Calculated properties

At the r²SCAN+U level, AlCoF5 (Immm) shows a net moment of 0.0 μB per atom.

According to r²SCAN+rVV10, IrNSr2 (I-42d) has a field gradient Vzz (Ir) of -57.6 ×10²¹ V/m² and a field gradient's asymmetry (Ir) of 0.00.